First-principles data

Task: estimate the r²SCAN result for triclinic Ge1 H2 K2(0 1 1) (space group No. 2).
Answer: work function Φ 2.27 eV

Task: estimate the r2SCAN+rVV10 result for orthorhombic As1 Cd1 Se3 Tl1(0 1 1) (space group No. 31) (remark: may be polar).
Answer: surface energy 0.40 J/m^2